First-principles data

(010) monoclinic TaNbMoP₃ surface (Cm), slab thickness = 8.2 Å / PBEsol / density of states within about 0.2 eV of the Fermi level: 0.718 states/eV per atom
Zr₂MnRh, (110) surface slab, thickness ≈ 11 Å, Fe substituted for the outermost Mn / r2SCAN / work function: 4.15 eV
(101) tetragonal CaZn₄Al₂ surface (I4/mmm), slab thickness = 4.1 Å / MACE-MPA-0 (machine-learned potential) / surface energy: 0.79 J/m2
monoclinic Zr₄IrPtNi₂Ge₈ (Cm) / PBEsol / formation energy: -0.52 eV/atom
tetragonal HfNi₂Si₂ (I4/mmm), cadmium dopant on a hafnium site (Cd_Hf), 1 out of 5 / OFR2 / density of states within about 0.4 eV of the Fermi level: 0.519 states/eV per atom
tetragonal W₂Co (I4/mcm) / r2SCAN / density of states within about 0.2 eV of the Fermi level: 0.808 states/eV per atom
InNiSn (F-43m), Cu substituting for Ni, 1 in 8 / r2SCAN / lattice constant a: 6.189 Å / mean distance from the doped site to its 8 nearest neighbours: 2.723 Å / change in volume per atom: 1.000 %
hexagonal MgYAg (P6̄2m) / HSE06 (remark: doubtful: it includes the strain energy of another functional's geometry) / formation energy: -0.29 eV/atom
Zr2Ni2Ag (P4/mbm), (101) surface, 8.9 Å film / r2SCAN / surface energy: 1.99 J/m2
triclinic Cd₅HgS₂Se₄ (P1) / Stillinger-Weber (force field) / volume: 26.8 Å³/atom
tetragonal Sc₂S (P4/nmm) / PBEsol / density of states within about 0.4 eV of the Fermi level: 0.806 states/eV per atom
Sr4PtAg (P4/mmm), neutral Pt interstitial, 24-atom cell / r2SCAN / density of states within about 0.4 eV of the Fermi level: 0.572 states/eV per atom
tetragonal La₂Ta₂O₅Se₂ (I4/mmm), neutral missing selenium atom (v_Se), 33-site supercell / PBEsol / density of states within about 0.4 eV of the Fermi level: 0.336 states/eV per atom
trigonal Ta₄WC₂N₃ (P3m1), neutral missing nitrogen atom (v_N) (site 3 of 3), 40-atom supercell, referenced to the pure elements / MACE-MPA-0 (machine-learned potential) / formation energy: 1.88 eV
trigonal InAl₅P₃As₃ (P3m1), neutral phosphorus antisite on the arsenic site (P_As) (site 1 of 3), 36-atom supercell, referenced to the pure elements / r2SCAN / formation energy: -0.22 eV
(0001) hexagonal NpPd₃ surface (P6₃/mmc), slab thickness = 7.1 Å / LDA / density of states within about 0.2 eV of the Fermi level: 3.174 states/eV per atom / spin polarisation near the Fermi level: 86.70 % / largest spin moment on one atom: 3.400 μB
FePtCu (Imm2), (100) surface, 6.7 Å film / PET-OMat-S (machine-learned potential) / surface energy: 1.96 J/m2
Mo3Cu4Al4 (Cm), Au substituting for Cu (site 4 of 4), 1 in 12 / HSE06 / substitution energy: 0.13 eV
tetragonal Ga₂SiTe (I4̄2d) / r2SCAN / formation energy: -0.20 eV/atom
tetragonal copper zinc silicon selenide (I4̄2m), gallium dopant on a zinc site (Ga_Zn), 1 out of 4 / MACE-MPA-0 (machine-learned potential) / substitution energy: 0.53 eV
(100) orthorhombic YAu surface (Cmcm), slab thickness = 5.5 Å / r2SCAN / mean distance to the nearest neighbour: 2.961 Å / distance between the film's outermost nuclei: 3.571 Å / shortest distance between two atoms: 2.949 Å
rhombohedral BaLaTe₂ (R3m), neutral native barium interstitial (Baᵢ), 28-atom supercell, referenced to the pure elements / r2SCAN / formation energy: 2.07 eV
rhombohedral SnGe₃Te₄ (R3m), aluminum dopant on a germanium site (Al_Ge), 1 out of 12 / LAK (remark: doubtful: it includes the strain energy of another functional's geometry) / substitution energy: 0.14 eV
NaLiTe (P4/nmm), (100) surface, 11.2 Å film / HSE06 / mean distance to the nearest neighbour: 2.824 Å / distance between the film's outermost nuclei: 8.985 Å / shortest distance between two atoms: 2.620 Å